Simulation summary

Within r2SCAN+rVV10, a surface O atom (bonded to 3 Al; accepting an H bond from O; 2.9 Å below the adsorbate-free surface's top heavy atom) beside intact adsorbed octafluorocyclobutane on OH-terminated amorphous Al₂O₃ (7.2 OH nm⁻²) (surface coverage 0.90 nm⁻²) (remark: one small patch, and a learned potential made the glass; the surface is metastable, as it has a lower form; a bond of the surface opens) is found to have a length of the shortest oxygen–aluminum bond of 1.78 Å, a longest O–Al bond length of 1.98 Å and a H-bond distance as acceptor, measured to the H on the donor O of 1.57 Å.